[PBEsol ΔSCF on r2SCAN+rVV10 geometries] bare NiSi(010), in the setting Pnma, whose b is the shortest axis, N atom (bonded to H and 2 C, and to Si of the surface) of intact adsorbed pyrrole, coverage 0.89 per nm² (remark: not checked against measurements; the thin slab distorts; the surface is metastable, as it has a lower form): core-level N 1s binding-energy shift (relative to N bonded to H and 2 C in gaseous pyrrole, after adding the adsorbate-free surface's work function) = -0.87 eV
[HSE06] ferroelectric LiTaO3, Pd_{i} defect (remark: a lower state may be missing; less sure for a partly filled d or f shell; the host's gap is unsure; the guest may have taken a host atom's site; this method missed its lab check): E(+2/+1) - E_VBM = 3.35 eV, E_CBM - E(+2/+1) = 2.08 eV, E(+1/0) - E_VBM = 3.80 eV, E_CBM - E(+1/0) = 1.63 eV